First-principles data

Q: What does PBE+U give for Sr2CoSe3O9 (P-1)?
A: The net spin moment is 0.00 μB per atom.

Task: estimate the PET-OMat-S (machine-learned potential) result for the indium gallium arsenide InGaAs2 (Pmmn) (remark: doubtful: it relaxed to a cell whose proportions differ from the given one's by over 8%).
Answer: average volume per atom 25.8 A^3/atom

Task: estimate the optB88-vdW result for the strontium silver gold antimonide Sr2AgAuSb2 (P-6m2) (using the Sr2AgAuBi2 cell parameters).
Answer: average DOS within approximately ±0.2 eV of the Fermi level 0.034 states/eV per atom

Task: estimate the HSE06+D3(BJ) result for CdAs2O6 (P-31m) (+2% biaxial strain parallel to (0001)).
Answer: calculated band gap 3.54 eV

Q: What does DFT (PBEsol) give for the lithium tantalum niobium oxide Li2TaNbO6 (R3) (uniaxial strain ε = -2.4% along [11-20])?
A: The calculated smallest valence-to-conduction band gap at the same k-point is 3.461 eV.

Q: What does DFT (PBE) give for NbSiC2 (P6_3mc)?
A: The average volume per atom is 12.4 A^3/atom.

Task: estimate the SCAN result for HgZnSeTe (Pmm2).
Answer: calculated band gap 0.00 eV

Task: estimate the r2SCAN meta-GGA result for the hafnium titanium molybdenum silicide HfTiMo2Si8 (Pm) (+1.6% biaxial strain parallel to (100)).
Answer: average volume per atom 15.0 A^3/atom

Task: estimate the MACE-MPA-0 (machine-learned potential) result for half-Heusler LuNiSb (+3.6% biaxial (111) strain at constant perpendicular cell length).
Answer: lowest Γ-point phonon frequency excluding acoustic modes (imaginary reported as negative) 132.5 cm-1

Q: What does DFT (PBEsol) give for GePb6C (Pm)?
A: The average DOS within approximately ±0.2 eV of the Fermi level is 0.455 states/eV per atom.

Q: What does DFT (PBEsol) give for the platinum molybdenum telluride PtMoTe4 (P-6m2) (remark: doubtful: it includes the strain energy of another functional's geometry)?
A: The E_f is -0.11 eV/atom.

Task: estimate the DFT-LDA result for ZrVSi2 (Pmn21).
Answer: volumetric mass density 5.561 g/cm³, average nearest-neighbor distance 2.479 Å, a 3.666 Å, b 6.420 Å, unit cell dimension c 5.033 Å and ⟨dNN⟩ (Zr site, 7-fold coordination) 2.728 Å

Task: estimate the rVV10 result for Ge2Y2Te5 (P-3m1) (+0.75% biaxial strain parallel to (0001)).
Answer: strain energy per atom 0.788 meV atom⁻¹ and half-trace of the in-plane stress tensor (compression negative) 0.522 GPa

Task: estimate the GFN1-xTB (tight binding) result for W2MoNbSe8 (P3m1) (at 4 GPa).
Answer: average volume per atom 17.6 A^3/atom

Q: What does PET-OMat-S (machine-learned potential) give for TaNbCN (P3m1)?
A: The average volume per atom is 11.3 A^3/atom.

Q: What does PBEsol+D3 give for GeC (P3m1) (-3% biaxial strain parallel to (0001))?
A: The calculated smallest valence-to-conduction band gap at the same k-point is 3.360 eV.

Task: estimate the DFT (PBE) result for intermetallic CrCoCuPb (F-43m) (remark: doubtful).
Answer: average DOS within approximately ±0.2 eV of the Fermi level 1.254 states/eV per atom, ⟨vF⟩ 2.205 10⁵ m/s, spin polarization P close to the Fermi level 55.26 % and highest spin moment of any atom 2.998 μ_B

Q: What does DFT (PBE) give for the hafnium zirconium oxide HfZrO4 (Pc) (-0.5% biaxial strain parallel to (001))?
A: The strain energy per atom is 0.741 meV atom⁻¹ and the half-trace of the in-plane stress tensor (compression negative) is -2.110 GPa.

Task: estimate the DFT (PBEsol) result for the manganese tin oxide MnSnO3 (R-3) (using the MnGeO3 cell parameters).
Answer: highest spin moment of any atom 4.197 μ_B

Q: What does WC give for the tungsten molybdenum nitride WMo3N2 (Imm2)?
A: The average DOS within approximately ±0.2 eV of the Fermi level is 0.544 states/eV per atom.

Task: estimate the GFN1-xTB (tight binding) result for Ga4BAs5 (R3m).
Answer: lowest Γ-point phonon frequency excluding acoustic modes (imaginary reported as negative) 36.03 cm-1

Q: What does DFT-LDA give for Sn2SbBr (P-6m2)?
A: The bulk modulus is 43 GPa.

Q: What does DFT (PBEsol) give for Sn4GeSi7 (Cm) (+2% [010] uniaxial strain, lateral dimensions fixed)?
A: The calculated band gap is 0.00 eV.

Q: What does DFT (PBE) give for the indium gallium phosphide In2GaP3 (I-4m2) (remark: without LO-TO splitting)?
A: The highest Γ-point phonon frequency is 333 cm-1.

Q: What does PET-MAD-S 1.6+D3(BJ) (machine-learned potential) give for Li4AsH (I4_1/a)?
A: The average volume per atom is 14.6 A^3/atom.

Q: What does HSE06 hybrid DFT give for GeZrO4 (Cmmm)?
A: The calculated smallest valence-to-conduction band gap at the same k-point is 3.105 eV.

Task: estimate the DFT (PBEsol) result for the molybdenum chromium oxide MoCrO6 (Amm2).
Answer: electron band mass 0.88 m0

Q: What does PBE+D3(BJ) give for Ga4TeSe3 (P3m1) (+0.8% biaxial strain parallel to (0001))?
A: The εzz (z normal to the (0001) plane) is -0.529 %.

Task: estimate the MACE-MPA-0 (machine-learned potential) result for Mg3STe2 (P-3m1).
Answer: Voigt–Reuss–Hill shear modulus 27.58 GPa, polycrystalline Young's modulus (Hill) 69.92 GPa, C11 83.73 GPa, C12 34.03 GPa, C13 30.78 GPa and C33 93.21 GPa

Task: estimate the HSEsol result for the hafnium zirconium titanium oxide Hf2ZrTiO8 (I-42m).
Answer: calculated smallest valence-to-conduction band gap at the same k-point 5.080 eV

Q: What does DFT-LDA give for the lead hafnium niobium oxide Pb3HfNb2O9 (Cmmm) (+2% biaxial (100) strain at constant perpendicular cell length)?
A: The average DOS within approximately ±0.4 eV of the Fermi level is 0.320 states/eV per atom, the strain energy per atom is 12.87 meV atom⁻¹ and the half-trace of the in-plane stress tensor (compression negative) is 7.928 GPa.

Experimentally, AlPO4 (phase not stated) has an optical gap of 8.1 eV.
Q: What does PBE0@PBE give for berlinite (AlPO4) (P3_121)?
A: The calculated band gap is 8.61 eV.